{"formula": "B replacing Zn at the 180° (213̄0) DW in wurtzite-phase ZnO", "case": "an IDB* with a kink every 2½ cells, whose step moves those kinks, charge +1, one defect per 89 Å² of wall", "xc": "r2SCAN+rVV10", "shortest bond of B (at its best place at the wall) [Å]": 1.51, "Bader charge of B (at its best place at the wall) [e]": 2.42, "shortest bond of B (in its preferred domain) [Å]": 1.52, "Bader charge of B (in its preferred domain) [e]": 2.41}